According to HSE06, Ca3Pd2 [R-3] has a density of states N(E) averaged over approximately EF ± 0.4 eV of 0.361 states/eV per atom.

According to r2SCAN, a neutral Ir-on-Ni antisite (5-fold site) in La2Ni3IrGe4 [P4mm] (30-atom cell) has a density of states N(E) averaged over approximately EF ± 0.4 eV of 0.634 states/eV per atom.

At the r2SCAN level, Sn substituting for As in TaNbCAs [P-3m1] (1 in 8) shows a density of states N(E) averaged over approximately EF ± 0.4 eV of 0.321 states/eV per atom.

At the optB88-vdW level, the point defect Li_Cu in tetragonal Ga2ZnCuLa [I-4m2, No. 119] (on 1 of 5 sublattice sites) shows a density of states N(E) averaged over approximately EF ± 0.4 eV of 0.443 states/eV per atom.

At the HSE06 level, Ru5Co [P-3m1] shows a density of states N(E) averaged over approximately EF ± 0.4 eV of 0.629 states/eV per atom, a spin polarisation near the Fermi level of -2.35 % and a maximum atom-resolved spin moment of 2.166 μB.

At the r2SCAN level, the point defect V_Al^0 (12-fold site) in tetragonal Al5IrTi [P4/mmm, No. 123] (28-site supercell) shows a density of states N(E) averaged over approximately EF ± 0.4 eV of 0.377 states/eV per atom.

According to HSE06, MnCoPd6 [P4/mmm] has a density of states N(E) averaged over approximately EF ± 0.4 eV of 0.501 states/eV per atom, a spin polarisation near the Fermi level of -49.31 % and a maximum atom-resolved spin moment of 4.422 μB.

At the rMS-RPBEl level, a neutral Ga-on-N antisite in Ti4CuGaN2 [P-6m2] (32-atom cell) shows a density of states N(E) averaged over approximately EF ± 0.4 eV of 0.567 states/eV per atom.

At the r2SCAN level, the point defect V_C^0 in trigonal MoNb4CN4 [P3m1, No. 156] (40-site supercell) shows a density of states N(E) averaged over approximately EF ± 0.4 eV of 0.264 states/eV per atom.

At the TM level, hexagonal Ga6Pd5NiHf6 [P-6, No. 174] (near pair) shows a density of states N(E) averaged over approximately EF ± 0.4 eV of 0.431 states/eV per atom.

At the HSE12 level, the point defect Sn_i^0 in monoclinic Sn3InIr2Ca2 [Cm, No. 8] (32-site supercell) shows a density of states N(E) averaged over approximately EF ± 0.4 eV of 0.261 states/eV per atom.

According to r2SCAN, the point defect Nb_Mo (8-fold site) in tetragonal Mo4Ta [I4/mmm, No. 139] (on 1 of 20 sublattice sites) (remark: doubtful: the average over energy may be far from the value at the Fermi level itself, and can even change the other way) has a density of states N(E) averaged over approximately EF ± 0.4 eV of 0.435 states/eV per atom.